Simulation summary

| Compound | Symmetry | System | Functional | Remark | Bader charge of the Ir atom in charge state +1 [e] |
|---|---|---|---|---|---|
| zinc-blende ZnS | F-43m | substitutional Ir impurity at the Zn site | r²SCAN | this charge state isn't settled | 0.55 |